First-principles data

Q: What does DFT-r2SCAN give for a Ga atom (neighbours O at 1.78, 1.81 and 1.83 Å; nearest metal Zn at 3.01 Å; 1.86 Å from the defect) at an O vacancy (charge +1; the missing O was bonded to 3 Ga; nearest metals Ga at 1.6 Å, Ga at 1.9 Å, Ga at 2.2 Å, Zn at 3.4 Å and Ga at 3.5 Å) in amorphous oxide of Ga and Zn in the atomic ratio 2:1 (remark: not checked against measurements; a learned potential made the glass; this method's Ga and In couplings were 30 to 70% too small in two measured radicals; the isotropic part lacks core polarization; this form is never the stable one in HSE06)?
A: The isotropic hyperfine parameter for ⁶⁹Ga is 231 MHz, the ⁶⁹Ga principal hyperfine coupling (smallest in magnitude) is 202 MHz, the intermediate-magnitude ⁶⁹Ga A-tensor principal component is 203 MHz and the principal value of A(⁶⁹Ga) with the largest magnitude is 289 MHz.

Q: What does LAK on r2SCAN geometries give for a Ga atom (neighbours O at 1.84, 1.89, 1.92 and 2.11 Å; H at 1.71 Å; nearest metal Ga at 2.90 Å; 1.71 Å from the defect) at an O vacancy holding one H (charge 0; as H on metal; the missing O was bonded to 4 Ga; nearest metals Ga at 1.6 Å, Ga at 2.0 Å, Ga at 2.2 Å, Ga at 2.2 Å and Ga at 3.3 Å) in a-Ga2O3 (remark: not checked against measurements; a learned potential made the glass; it may ionize in a larger cell; the isotropic part lacks core polarization; this form is never the stable one in HSE06)?
A: The isotropic hyperfine parameter for ⁶⁹Ga is 466 MHz, the ⁶⁹Ga principal hyperfine coupling (smallest in magnitude) is 446 MHz, the intermediate-magnitude ⁶⁹Ga A-tensor principal component is 447 MHz and the principal value of A(⁶⁹Ga) with the largest magnitude is 505 MHz.

Task: estimate the DFT-r2SCAN result for a Ga atom (neighbours O at 1.79, 1.84, 1.89 and 1.92 Å; nearest metal Ga at 3.01 Å; 4.45 Å from the defect) at an O vacancy holding one H (charge 0; as H on metal; the missing O was bonded to 3 Ga; nearest metals Ga at 1.7 Å, Ga at 1.8 Å, Ga at 2.4 Å, Ga at 3.4 Å and Ga at 3.7 Å) in amorphous Ga-Zn oxide (Ga:Zn = 5:1) (remark: not checked against measurements; a learned potential made the glass; this method's Ga and In couplings were 30 to 70% too small in two measured radicals; the isotropic part lacks core polarization; this form is never the stable one in HSE06).
Answer: isotropic hyperfine parameter for ⁶⁹Ga 21.4 MHz, ⁶⁹Ga principal hyperfine coupling (smallest in magnitude) 19.4 MHz, intermediate-magnitude ⁶⁹Ga A-tensor principal component 19.8 MHz and principal value of A(⁶⁹Ga) with the largest magnitude 24.9 MHz

Q: What does LAK on r2SCAN geometries give for a Ga atom (neighbours O at 1.82, 1.84 and 1.89 Å; nearest metal Ga at 2.88 Å; 1.65 Å from the defect) with the most spin in its sphere at an O vacancy (charge +1; the missing O was bonded to 1 In and 3 Ga; nearest metals Ga at 1.6 Å, Ga at 1.8 Å, Ga at 2.3 Å, In at 2.4 Å and Ga at 3.2 Å) in amorphous In-Ga-Zn oxide (In:Ga:Zn = 1:3:2) (remark: not checked against measurements; a learned potential made the glass; the isotropic part lacks core polarization; this form is never the stable one in HSE06)?
A: The isotropic hyperfine parameter for ⁶⁹Ga is 656 MHz, the ⁶⁹Ga principal hyperfine coupling (smallest in magnitude) is 599 MHz, the intermediate-magnitude ⁶⁹Ga A-tensor principal component is 608 MHz and the principal value of A(⁶⁹Ga) with the largest magnitude is 760 MHz.

Q: What does DFT-r2SCAN give for a Ga atom (neighbours O at 1.85, 1.86, 1.87 and 1.88 Å; nearest metal Zn at 3.00 Å; 4.25 Å from the defect) at an O vacancy (charge +1; the missing O was bonded to 2 Ga and 2 Zn; nearest metals Ga at 1.7 Å, Zn at 2.0 Å, Ga at 2.5 Å, Zn at 2.7 Å and Zn at 2.9 Å) in amorphous oxide of Ga and Zn in the atomic ratio 1:1 (remark: not checked against measurements; a learned potential made the glass; this method's Ga and In couplings were 30 to 70% too small in two measured radicals; the isotropic part lacks core polarization; this form is never the stable one in HSE06)?
A: The isotropic hyperfine parameter for ⁶⁹Ga is 122 MHz, the ⁶⁹Ga principal hyperfine coupling (smallest in magnitude) is 118 MHz, the intermediate-magnitude ⁶⁹Ga A-tensor principal component is 118 MHz and the principal value of A(⁶⁹Ga) with the largest magnitude is 131 MHz.

Task: estimate the HSE06 on r2SCAN geometries result for a Ga atom (neighbours O at 1.79, 1.83 and 1.88 Å; nearest metal Zn at 3.03 Å; 1.58 Å from the defect) with the most spin in its sphere at an O vacancy (charge +1; the missing O was bonded to 1 Ga and 3 Zn; nearest metals Ga at 1.6 Å, Zn at 2.0 Å, Zn at 2.2 Å, Zn at 2.3 Å and Zn at 3.2 Å) in amorphous Ga-Zn oxide (Ga:Zn = 1:2) (remark: not checked against measurements; a learned potential made the glass; this method's Ga and In couplings were 30 to 70% too small in two measured radicals; the isotropic part lacks core polarization; this form is never the stable one in HSE06).
Answer: isotropic hyperfine parameter for ⁶⁹Ga 1716 MHz, ⁶⁹Ga principal hyperfine coupling (smallest in magnitude) 1640 MHz, intermediate-magnitude ⁶⁹Ga A-tensor principal component 1641 MHz and principal value of A(⁶⁹Ga) with the largest magnitude 1866 MHz

Q: What does HSE06 on r2SCAN geometries give for a Ga atom (neighbours O at 1.83, 1.85, 1.88 and 1.89 Å; nearest metal Ga at 3.02 Å; 4.37 Å from the defect) at an O vacancy holding one H (charge 0; as H on metal; the missing O was bonded to 2 Ga and 1 Zn; nearest metals Ga at 1.8 Å, Ga at 2.0 Å, Zn at 2.1 Å, Ga at 2.9 Å and Ga at 3.6 Å) in amorphous In-Ga-Zn oxide (In:Ga:Zn = 1:4:1) (remark: not checked against measurements; a learned potential made the glass; it may ionize in a larger cell; this method's Ga and In couplings were 30 to 70% too small in two measured radicals; the isotropic part lacks core polarization; this form is never the stable one in HSE06)?
A: The isotropic hyperfine parameter for ⁶⁹Ga is 207 MHz, the ⁶⁹Ga principal hyperfine coupling (smallest in magnitude) is 202 MHz, the intermediate-magnitude ⁶⁹Ga A-tensor principal component is 203 MHz and the principal value of A(⁶⁹Ga) with the largest magnitude is 216 MHz.

Task: estimate the DFT-r2SCAN result for the metal with the most spin at an O vacancy (charge +1) in InGaZnO4 in a low-density amorphous state at 5.24 g/cm³ (remark: not checked against measurements; a learned potential made the glass; this method's Ga and In couplings were 30 to 70% too small in two measured radicals; the isotropic part lacks core polarization; such forms are almost never the stable ones; some sites aren't minima in HSE06).
Answer: isotropic ⁶⁹Ga hyperfine coupling (mean over 21 sites where that is Ga) 1881 MHz, isotropic ⁶⁹Ga hyperfine coupling (lowest of 21 sites where that is Ga) 850 MHz, isotropic ⁶⁹Ga hyperfine coupling (highest of 21 sites where that is Ga) 3341 MHz and scatter (1σ) of the isotropic ⁶⁹Ga hyperfine coupling (over 21 sites where that is Ga) 695 MHz

Q: What does LAK on r2SCAN geometries give for a Ga atom (neighbours O at 1.80, 1.83 and 1.90 Å; nearest metal In at 2.95 Å; 2.37 Å from the defect) with the most spin in its sphere at an O vacancy (charge +1; the missing O was bonded to 1 In, 1 Ga and 1 Zn; nearest metals Zn at 2.1 Å, In at 2.4 Å, Ga at 2.4 Å, Ga at 2.6 Å and Zn at 3.2 Å) in amorphous 3:2:1 indium-gallium-zinc oxide (remark: not checked against measurements; a learned potential made the glass; the isotropic part lacks core polarization; this form is never the stable one in HSE06)?
A: The isotropic hyperfine parameter for ⁶⁹Ga is 1261 MHz, the ⁶⁹Ga principal hyperfine coupling (smallest in magnitude) is 1193 MHz, the intermediate-magnitude ⁶⁹Ga A-tensor principal component is 1194 MHz and the principal value of A(⁶⁹Ga) with the largest magnitude is 1395 MHz.

Q: What does DFT-r2SCAN give for a Ga atom (neighbours O at 1.82, 1.83, 1.88 and 2.01 Å; nearest metal In at 2.85 Å; 3.61 Å from the defect) at an O vacancy holding one H (charge 0; as H on metal; the missing O was bonded to 3 Ga; nearest metals Ga at 1.7 Å, Ga at 1.9 Å, Ga at 2.2 Å, In at 3.1 Å and Ga at 3.4 Å) in amorphous In-Ga oxide (In:Ga = 1:5) (remark: not checked against measurements; a learned potential made the glass; this method's Ga and In couplings were 30 to 70% too small in two measured radicals; the isotropic part lacks core polarization; this form is never the stable one in HSE06)?
A: The isotropic hyperfine parameter for ⁶⁹Ga is 187 MHz, the ⁶⁹Ga principal hyperfine coupling (smallest in magnitude) is 177 MHz, the intermediate-magnitude ⁶⁹Ga A-tensor principal component is 178 MHz and the principal value of A(⁶⁹Ga) with the largest magnitude is 204 MHz.

Task: estimate the HSE06 on r2SCAN geometries result for a Ga atom (neighbours O at 1.83, 1.90 and 1.90 Å; nearest metal Zn at 2.93 Å; 1.81 Å from the defect) with the most spin in its sphere at an O vacancy (charge +1; the missing O was bonded to 2 Ga and 1 Zn; nearest metals Ga at 1.8 Å, Zn at 2.2 Å, Ga at 2.3 Å, Zn at 3.1 Å and Ga at 3.1 Å) in amorphous In-Ga-Zn oxide (In:Ga:Zn = 1:3:6) (remark: not checked against measurements; a learned potential made the glass; it may ionize in a larger cell; this method's Ga and In couplings were 30 to 70% too small in two measured radicals; the isotropic part lacks core polarization; this form is never the stable one in HSE06).
Answer: isotropic hyperfine parameter for ⁶⁹Ga 2781 MHz, ⁶⁹Ga principal hyperfine coupling (smallest in magnitude) 2709 MHz, intermediate-magnitude ⁶⁹Ga A-tensor principal component 2710 MHz and principal value of A(⁶⁹Ga) with the largest magnitude 2924 MHz

Task: estimate the LAK on r2SCAN geometries result for a Ga atom (neighbours O at 1.81, 1.85 and 1.94 Å; nearest metal Ga at 2.97 Å; 1.79 Å from the defect) with the most spin in its sphere at an O vacancy holding two H (charge +1; as H2; the missing O was bonded to 1 In and 2 Ga; nearest metals Ga at 1.8 Å, In at 2.1 Å, Ga at 3.0 Å, Ga at 3.0 Å and Ga at 3.2 Å) in amorphous oxide of In and Ga in the atomic ratio 1:1 (remark: not checked against measurements; a learned potential made the glass; it may ionize in a larger cell; the isotropic part lacks core polarization; this form is never the stable one in HSE06).
Answer: isotropic hyperfine parameter for ⁶⁹Ga 1948 MHz, ⁶⁹Ga principal hyperfine coupling (smallest in magnitude) 1885 MHz, intermediate-magnitude ⁶⁹Ga A-tensor principal component 1887 MHz and principal value of A(⁶⁹Ga) with the largest magnitude 2071 MHz

Q: What does DFT-r2SCAN give for a Ga atom (neighbours O at 1.83, 1.84 and 1.97 Å; H at 1.61 Å; nearest metal Zn at 2.93 Å; 1.61 Å from the defect) at an O vacancy holding one H (charge 0; as H on metal; the missing O was bonded to 1 In, 1 Ga and 2 Zn; nearest metals Ga at 1.8 Å, Zn at 2.3 Å, In at 2.5 Å, Zn at 2.5 Å and Ga at 3.4 Å) in amorphous In-Ga-Zn oxide (In:Ga:Zn = 1:1:2) (remark: not checked against measurements; a learned potential made the glass; this method's Ga and In couplings were 30 to 70% too small in two measured radicals; the isotropic part lacks core polarization; this form is never the stable one in HSE06)?
A: The isotropic hyperfine parameter for ⁶⁹Ga is 353 MHz, the ⁶⁹Ga principal hyperfine coupling (smallest in magnitude) is 336 MHz, the intermediate-magnitude ⁶⁹Ga A-tensor principal component is 337 MHz and the principal value of A(⁶⁹Ga) with the largest magnitude is 386 MHz.